DFT results

r2SCAN ΔSCF on r2SCAN+rVV10 geometries predicts that a surface Zn atom (bonded to 4 O; 1.3 Å below the adsorbate-free surface's top heavy atom) beside the adsorbed product of the step OH* + N2H4 → NHNH2* + H2O on (0001) face of wurtzite-structure ZnO after hydroxylation, carrying 5.6 OH bridges per nm² (coverage 0.92 per nm²) (remark: the slab has an unscreened polarization field; the slab's own field lowers the top's lines by roughly 0.2 eV against the substrate's; its calibration, in a metal, may not carry over; the product may have lower forms) has a BE(Zn 2p3/2) relative to E_vac of the surface prior to adsorption (single-line experimental calibration) of 1024.77 eV.